Simulation summary

monoclinic C4Cl6 (space group C2/m) was studied in HSE06+D3(BJ), where its electron effective mass m* equals 1.60 mₑ. monoclinic Na2YSbO4 (space group P2/m) was studied in HSE06, where its electron effective mass m* equals 0.45 mₑ. tetragonal InAlSe2 (space group I-42d) was studied in GLLB-SC, where its electron effective mass m* equals 0.39 mₑ. Within HSE06+D3(BJ), orthorhombic CH3GeNO (space group Pnma) is found to have an electron effective mass m* of 1.13 mₑ. triclinic C26H34N4 (space group P-1) (under 3 GPa) was studied in rVV10 (remark: doubtful: the cell isn't fully relaxed), where its electron effective mass m* equals 1.61 mₑ. Within GAM, rhombohedral Rb3TeO3F3 (space group R3) is found to have an electron effective mass m* of 0.69 mₑ. monoclinic W4SeTe7 (space group Pm) (+1.6% [100] uniaxial strain) was studied in r²SCAN+rVV10, where its electron effective mass m* equals 0.51 mₑ. rhombohedral Sc6WO12 (space group R-3) (under 3 GPa) was studied in PBEsol (remark: doubtful), where its electron effective mass m* equals 3.93 mₑ. Within PBEsol, Zn5S2SeTe2 (space group Cm) is found to have an electron effective mass m* of 0.11 mₑ. Within HSE06, trigonal Al2TeO6 (space group P-31m) (+1.5% isotropic strain within the (11-20) plane) is found to have an electron effective mass m* of 0.33 mₑ. Within PBEsol, orthorhombic ScGa2N3 (space group Amm2) (with the lattice vectors of ScAl2N3) is found to have an electron effective mass m* of 0.18 mₑ. Within r2SCAN, Cd2As3I (space group C2/c) is found to have an electron effective mass m* of 0.27 mₑ. skippenite (Bi2Se2Te) (space group R-3m) (+4.5% biaxial strain in the (11-20) plane) was studied in HSE06+D3, where its electron effective mass m* equals 0.17 mₑ. orthorhombic RbAu2PSe4 (space group I222) was studied in r2SCAN, where its electron effective mass m* equals 0.74 mₑ. trigonal La2CCl2 (space group P-3m1) was studied in r²SCAN+D3(BJ), where its electron effective mass m* equals 0.59 mₑ. trigonal Ca6SO2F6 (space group P-31m) was studied in HSE06+D3(BJ), where its electron effective mass m* equals 0.52 mₑ.